Computed values

NaMg₃CrO₅ (C2/m, no. 12) was studied in r²SCAN+U, where its net magnetic moment equals 0.00 μB per atom. Within r²SCAN+rVV10, TcAs (Pnma, no. 62) is found to have a net magnetic moment of 0.00 μB per atom.